First-principles data

With HSE, we obtain for F_O-Zn_In in bixbyite indium oxide (charge +1, spin 1/2, on the In site with 6 O at a mean 2.19 Å, about C1 symmetry, nucleus: In with 6 O at 2.12 to 2.39 Å, 4.78 Å from the atom with the most spin) (remark: the isotropic part lacks core polarization) an A_iso(¹¹⁵In) of -165 MHz and an axial component of the ¹¹⁵In hyperfine tensor, (A∥ − a_iso)/2 of 1.95 MHz.